V2Se9 [C2/c], at 300 K; r2SCAN+rVV10; lattice thermal conductivity along the a axis within a single 100 nm grain 1.7 W/m·K; phonon thermal conductivity in the b direction inside one 100 nm grain 0.31 W/m·K; lattice thermal conductivity along the c axis within a single 100 nm grain 1.3 W/m·K
K2PdBrCl3 [Amm2], at 300 K; r2SCAN+rVV10; lattice thermal conductivity along the a axis within a single 100 nm grain 0.57 W/m·K; phonon thermal conductivity in the b direction inside one 100 nm grain 0.71 W/m·K; lattice thermal conductivity along the c axis within a single 100 nm grain 0.66 W/m·K
YAu2(SO4)4 [C2/m], at 600 K; r2SCAN; lattice thermal conductivity along the a axis within a single 100 nm grain 0.94 W/m·K; phonon thermal conductivity in the b direction inside one 100 nm grain 1.7 W/m·K; lattice thermal conductivity along the c axis within a single 100 nm grain 0.89 W/m·K
AgCrF6 [P-1], at 300 K; r2SCAN+U; lattice thermal conductivity along the a axis within a single 100 nm grain 2.9 W/m·K; phonon thermal conductivity in the b direction inside one 100 nm grain 2.1 W/m·K; lattice thermal conductivity along the c axis within a single 100 nm grain 3.4 W/m·K
AlTaO4 [I41/a], at 300 K; r2SCAN; lattice thermal conductivity along the a axis within a single 100 nm grain 6.2 W/m·K; phonon thermal conductivity in the b direction inside one 100 nm grain 6.2 W/m·K; lattice thermal conductivity along the c axis within a single 100 nm grain 5.7 W/m·K
MgCoO2 [P21/m], at 600 K; r2SCAN+U; lattice thermal conductivity along the a axis within a single 100 nm grain 4.5 W/m·K; phonon thermal conductivity in the b direction inside one 100 nm grain 6.2 W/m·K; lattice thermal conductivity along the c axis within a single 100 nm grain 5.0 W/m·K
SrCa5Se6 [C2/m], at 600 K; r2SCAN+rVV10; lattice thermal conductivity along the a axis within a single 100 nm grain 3.2 W/m·K; phonon thermal conductivity in the b direction inside one 100 nm grain 2.9 W/m·K; lattice thermal conductivity along the c axis within a single 100 nm grain 3.2 W/m·K
ilmenite magnesium metastannate, at 300 K; r2SCAN; lattice thermal conductivity along the a axis within a single 100 nm grain 7.5 W/m·K; phonon thermal conductivity in the b direction inside one 100 nm grain 7.5 W/m·K; lattice thermal conductivity along the c axis within a single 100 nm grain 6.2 W/m·K
Rb2Nb6VCl18 [R-3], at 600 K; r2SCAN+U; lattice thermal conductivity along the a axis within a single 100 nm grain 0.56 W/m·K; phonon thermal conductivity in the b direction inside one 100 nm grain 0.56 W/m·K; lattice thermal conductivity along the c axis within a single 100 nm grain 0.62 W/m·K
Bi2MgMnO6 [R3], at 300 K; r2SCAN+U; lattice thermal conductivity along the a axis within a single 100 nm grain 2.5 W/m·K; phonon thermal conductivity in the b direction inside one 100 nm grain 2.5 W/m·K; lattice thermal conductivity along the c axis within a single 100 nm grain 2.2 W/m·K
YMoN3 [Ama2], at 300 K; r2SCAN; lattice thermal conductivity along the a axis within a single 100 nm grain 5.8 W/m·K; phonon thermal conductivity in the b direction inside one 100 nm grain 2.3 W/m·K; lattice thermal conductivity along the c axis within a single 100 nm grain 2.5 W/m·K
MgHgSi2P4 [I-4], at 600 K; r2SCAN; lattice thermal conductivity along the a axis within a single 100 nm grain 2.0 W/m·K; phonon thermal conductivity in the b direction inside one 100 nm grain 2.0 W/m·K; lattice thermal conductivity along the c axis within a single 100 nm grain 1.7 W/m·K